{"formula": "gas-phase dissociation InCl2(OtBu)⁻ → InCl2 + OtBu⁻", "xc": "ωB97M-V//ωB97X-D3(BJ)", "remark": "not checked against measurements", "ΔE_diss(0 K) [eV]": 3.34}
{"formula": "the gas-phase dissociation SnF(dmamp)⁺ → Sn(dmamp)⁺ + F", "case": "dmamp: 1-dimethylamino-2-methyl-2-propoxo", "xc": "ωB97M-V//ωB97X-D3(BJ)", "remark": "not checked against measurements", "ΔE_diss(0 K) [eV]": 2.56}
{"formula": "GaClBr⁻(g) → GaBr⁻(g) + Cl(g)", "xc": "ωB97M-V//ωB97X-D3(BJ)", "remark": "not checked against measurements", "ΔE_diss(0 K) [eV]": 4.89}
{"formula": "gas-phase reaction MoO2I⁻ → MoO2 + I⁻", "xc": "ωB97M-V//ωB97X-D3(BJ)", "remark": "not checked against measurements", "ΔE_diss(0 K) [eV]": 2.95}